Computed values

1. Bi4Ru2O11 (bismuth ruthenium oxide) (#2): r²SCAN rms vibrational amplitude of bismuth along a single axis at T = 298 K 0.084 angstrom, rms vibrational amplitude of ruthenium along a single axis at T = 298 K 0.061 angstrom, rms vibrational amplitude of oxygen along a single axis at T = 298 K 0.093 angstrom
2. winstanleyite (titanium tellurite): r²SCAN rms vibrational amplitude of titanium along a single axis at T = 298 K 0.077 angstrom, rms vibrational amplitude of tellurium along a single axis at T = 298 K 0.089 angstrom, rms vibrational amplitude of oxygen along a single axis at T = 298 K 0.104 angstrom
3. Sr2InTaO6 (strontium indium tantalum oxide) (#14): r²SCAN rms vibrational amplitude of strontium along a single axis at T = 298 K 0.086 angstrom, rms vibrational amplitude of indium along a single axis at T = 298 K 0.059 angstrom, rms vibrational amplitude of tantalum along a single axis at T = 298 K 0.055 angstrom, rms vibrational amplitude of oxygen along a single axis at T = 298 K 0.089 angstrom
4. BaCuCrTe3 (barium copper chromium telluride) (#11): r2SCAN+rVV10 rms vibrational amplitude of barium along a single axis at T = 298 K 0.112 angstrom, rms vibrational amplitude of copper along a single axis at T = 298 K 0.129 angstrom, rms vibrational amplitude of chromium along a single axis at T = 298 K 0.094 angstrom, rms vibrational amplitude of tellurium along a single axis at T = 298 K 0.102 angstrom
5. Mg5VO6 (C2/m): r2SCAN+U rms vibrational amplitude of magnesium along a single axis at T = 298 K 0.064 angstrom, rms vibrational amplitude of vanadium along a single axis at T = 298 K 0.054 angstrom, rms vibrational amplitude of oxygen along a single axis at T = 298 K 0.063 angstrom
6. Ca2Pd3O8 (calcium palladium oxide) (#166): r²SCAN rms vibrational amplitude of calcium along a single axis at T = 298 K 0.078 angstrom, rms vibrational amplitude of palladium along a single axis at T = 298 K 0.062 angstrom, rms vibrational amplitude of oxygen along a single axis at T = 298 K 0.079 angstrom
7. MgInF5 (magnesium indium fluoride) (#15): r²SCAN rms vibrational amplitude of magnesium along a single axis at T = 298 K 0.079 angstrom, rms vibrational amplitude of indium along a single axis at T = 298 K 0.075 angstrom, rms vibrational amplitude of fluorine along a single axis at T = 298 K 0.121 angstrom
8. B6Ba2CaO12 (#167): r²SCAN rms vibrational amplitude of barium along a single axis at T = 298 K 0.101 angstrom, rms vibrational amplitude of calcium along a single axis at T = 298 K 0.095 angstrom, rms vibrational amplitude of boron along a single axis at T = 298 K 0.101 angstrom, rms vibrational amplitude of oxygen along a single axis at T = 298 K 0.118 angstrom
9. BaLaZrN3 (barium lanthanum zirconium nitride) (#11): r²SCAN rms vibrational amplitude of barium along a single axis at T = 298 K 0.086 angstrom, rms vibrational amplitude of lanthanum along a single axis at T = 298 K 0.074 angstrom, rms vibrational amplitude of zirconium along a single axis at T = 298 K 0.067 angstrom, rms vibrational amplitude of nitrogen along a single axis at T = 298 K 0.093 angstrom
10. CrTiF6 (P-1): r2SCAN+U rms vibrational amplitude of chromium along a single axis at T = 298 K 0.074 angstrom, rms vibrational amplitude of titanium along a single axis at T = 298 K 0.075 angstrom, rms vibrational amplitude of fluorine along a single axis at T = 298 K 0.108 angstrom
11. Cs2H6TeO6Cl2 (P21/c): r²SCAN rms vibrational amplitude of cesium along a single axis at T = 298 K 0.168 angstrom, rms vibrational amplitude of hydrogen along a single axis at T = 298 K 0.200 angstrom, rms vibrational amplitude of tellurium along a single axis at T = 298 K 0.128 angstrom, rms vibrational amplitude of chlorine along a single axis at T = 298 K 0.163 angstrom, rms vibrational amplitude of oxygen along a single axis at T = 298 K 0.163 angstrom
12. BaTiO3 (P21/m): r²SCAN rms vibrational amplitude of barium along a single axis at T = 298 K 0.105 angstrom, rms vibrational amplitude of titanium along a single axis at T = 298 K 0.092 angstrom, rms vibrational amplitude of oxygen along a single axis at T = 298 K 0.130 angstrom
13. Na2O12P4Sr (#125): r²SCAN rms vibrational amplitude of sodium along a single axis at T = 298 K 0.149 angstrom, rms vibrational amplitude of strontium along a single axis at T = 298 K 0.082 angstrom, rms vibrational amplitude of phosphorus along a single axis at T = 298 K 0.077 angstrom, rms vibrational amplitude of oxygen along a single axis at T = 298 K 0.098 angstrom
14. nickel(II) carbonate (#167): r2SCAN+U rms vibrational amplitude of nickel along a single axis at T = 298 K 0.065 angstrom, rms vibrational amplitude of carbon along a single axis at T = 298 K 0.065 angstrom, rms vibrational amplitude of oxygen along a single axis at T = 298 K 0.075 angstrom
15. cubic quadruple perovskite CaMn7O12: r2SCAN+U rms vibrational amplitude of calcium along a single axis at T = 298 K 0.094 angstrom, rms vibrational amplitude of manganese along a single axis at T = 298 K 0.071 angstrom, rms vibrational amplitude of oxygen along a single axis at T = 298 K 0.083 angstrom
16. LMP (#62): r2SCAN+U rms vibrational amplitude of lithium along a single axis at T = 298 K 0.146 angstrom, rms vibrational amplitude of manganese along a single axis at T = 298 K 0.082 angstrom, rms vibrational amplitude of phosphorus along a single axis at T = 298 K 0.071 angstrom, rms vibrational amplitude of oxygen along a single axis at T = 298 K 0.091 angstrom
17. BaCuP3Si2 (#11): r²SCAN rms vibrational amplitude of barium along a single axis at T = 298 K 0.120 angstrom, rms vibrational amplitude of copper along a single axis at T = 298 K 0.134 angstrom, rms vibrational amplitude of silicon along a single axis at T = 298 K 0.092 angstrom, rms vibrational amplitude of phosphorus along a single axis at T = 298 K 0.098 angstrom
18. CsLa2CuSe4 (cesium lanthanum copper selenide) (#63): r2SCAN+rVV10 rms vibrational amplitude of cesium along a single axis at T = 298 K 0.125 angstrom, rms vibrational amplitude of lanthanum along a single axis at T = 298 K 0.093 angstrom, rms vibrational amplitude of copper along a single axis at T = 298 K 0.129 angstrom, rms vibrational amplitude of selenium along a single axis at T = 298 K 0.104 angstrom
19. Na4FeO3 (Cc): r2SCAN+U rms vibrational amplitude of sodium along a single axis at T = 298 K 0.125 angstrom, rms vibrational amplitude of iron along a single axis at T = 298 K 0.097 angstrom, rms vibrational amplitude of oxygen along a single axis at T = 298 K 0.108 angstrom
20. Sn5Se6 (tin selenide) (#12): r2SCAN+rVV10 rms vibrational amplitude of tin along a single axis at T = 298 K 0.132 angstrom, rms vibrational amplitude of selenium along a single axis at T = 298 K 0.132 angstrom
21. K6Na2MnW6O24·12H2O (#166): r2SCAN+U rms vibrational amplitude of potassium along a single axis at T = 298 K 0.143 angstrom, rms vibrational amplitude of sodium along a single axis at T = 298 K 0.142 angstrom, rms vibrational amplitude of manganese along a single axis at T = 298 K 0.090 angstrom, rms vibrational amplitude of tungsten along a single axis at T = 298 K 0.102 angstrom, rms vibrational amplitude of oxygen along a single axis at T = 298 K 0.132 angstrom, rms vibrational amplitude of hydrogen along a single axis at T = 298 K 0.191 angstrom
22. KZnAs (potassium zinc arsenide) (#187): r2SCAN+rVV10 rms vibrational amplitude of potassium along a single axis at T = 298 K 0.135 angstrom, rms vibrational amplitude of zinc along a single axis at T = 298 K 0.106 angstrom, rms vibrational amplitude of arsenic along a single axis at T = 298 K 0.116 angstrom
23. AgZnF6 (silver zinc fluoride) (#148): r²SCAN rms vibrational amplitude of silver along a single axis at T = 298 K 0.087 angstrom, rms vibrational amplitude of zinc along a single axis at T = 298 K 0.098 angstrom, rms vibrational amplitude of fluorine along a single axis at T = 298 K 0.126 angstrom
24. AgZn2GaS4 (silver zinc gallium sulfide) (#121): r²SCAN rms vibrational amplitude of silver along a single axis at T = 298 K 0.143 angstrom, rms vibrational amplitude of zinc along a single axis at T = 298 K 0.110 angstrom, rms vibrational amplitude of gallium along a single axis at T = 298 K 0.094 angstrom, rms vibrational amplitude of sulfur along a single axis at T = 298 K 0.097 angstrom
25. trigonal rubidium hexafluorogermanate: r²SCAN rms vibrational amplitude of rubidium along a single axis at T = 298 K 0.134 angstrom, rms vibrational amplitude of germanium along a single axis at T = 298 K 0.107 angstrom, rms vibrational amplitude of fluorine along a single axis at T = 298 K 0.141 angstrom
26. NaCl-type manganese(II) telluride: r2SCAN+rVV10 rms vibrational amplitude of manganese along a single axis at T = 298 K 0.127 angstrom, rms vibrational amplitude of tellurium along a single axis at T = 298 K 0.103 angstrom
27. CdCsO9P3 (#62): r²SCAN rms vibrational amplitude of cesium along a single axis at T = 298 K 0.141 angstrom, rms vibrational amplitude of cadmium along a single axis at T = 298 K 0.095 angstrom, rms vibrational amplitude of phosphorus along a single axis at T = 298 K 0.102 angstrom, rms vibrational amplitude of oxygen along a single axis at T = 298 K 0.137 angstrom
28. diamond cubic Si (Fd-3m): r²SCAN rms vibrational amplitude of silicon along a single axis at T = 298 K 0.076 angstrom
29. BaPt2S3 (barium platinum sulfide) (#92): r²SCAN rms vibrational amplitude of barium along a single axis at T = 298 K 0.144 angstrom, rms vibrational amplitude of platinum along a single axis at T = 298 K 0.093 angstrom, rms vibrational amplitude of sulfur along a single axis at T = 298 K 0.112 angstrom
30. K2AgP (potassium silver phosphide) (#63): r2SCAN+rVV10 rms vibrational amplitude of potassium along a single axis at T = 298 K 0.156 angstrom, rms vibrational amplitude of silver along a single axis at T = 298 K 0.129 angstrom, rms vibrational amplitude of phosphorus along a single axis at T = 298 K 0.127 angstrom
31. cubic lithium sulphide: r²SCAN rms vibrational amplitude of lithium along a single axis at T = 298 K 0.120 angstrom, rms vibrational amplitude of sulfur along a single axis at T = 298 K 0.090 angstrom
32. La2Co2O5 (Pnma): r2SCAN+U rms vibrational amplitude of lanthanum along a single axis at T = 298 K 0.098 angstrom, rms vibrational amplitude of cobalt along a single axis at T = 298 K 0.089 angstrom, rms vibrational amplitude of oxygen along a single axis at T = 298 K 0.108 angstrom